formula & system & method & remark & result \\
\hline
a free-standing (100) film of 6 cation layers cut from polar orthorhombic (Pca21) ZrO2 & polar axis c, 1×2 cell, bare, doped with 1 Ba for Zr and 1 O vacancy per 51 Å² cell, dopants in the middle layers & LDA on r²SCAN+rVV10 geometries & not checked against measurements & solution energy per Ba, taking up rock-salt BaO and giving off monoclinic ZrO2 1.216 eV per Ba; magnitude of the dopant-induced change in the vacuum potential step across the slab 0.75 eV \\
unsupported MgO(100) film (NaCl structure, Fm-3m, 7 cation layers) & 3×3 cell, bare, 1 Ba_Mg per 79 Å² cell, dopants in the second cation layer & one-shot HSE06 on r²SCAN+rVV10 orbitals and geometries & not checked against measurements & solution energy (taking up rock-salt BaO and giving off rock-salt MgO) 5.077 eV per Ba \\
vacuum-separated Hf0.5Zr0.5O2 (001) slab containing 6 cation layers and constructed from the monoclinic structure (space group P21/c) & Hf–Zr plane-alternated film, 2×1 periodicity, bare, 1 Ba_Hf and 1 V_O per cell of area 53 Å², dopants in the second cation layer on the lower-vacuum-level side of the undoped film & r²SCAN on r²SCAN+rVV10 geometries & not checked against measurements & solution energy per Ba, taking up rock-salt BaO and giving off monoclinic HfO2 0.562 eV per Ba; doping-induced shift in the vacuum-level offset (high-E_vac side minus low-E_vac side, as assigned before doping) 0.34 eV \\